Simulation summary

According to DFT (r2SCAN), Al6ZnAg12 in R-3, No. 148 has a L* (CIELAB colour) of 88, an a* value of 1, a yellowness (b*) of 3 and a chroma C* of 3.